compound	symmetry	theory	remark	formation energy [eV/atom]
Cd$_3$O$_4$Zn	R3m	rMS-RPBEl	doubtful: it includes the strain energy of another functional's geometry	-0.88
AgCdICl2	Cm	DFT (r2SCAN)	-	-0.93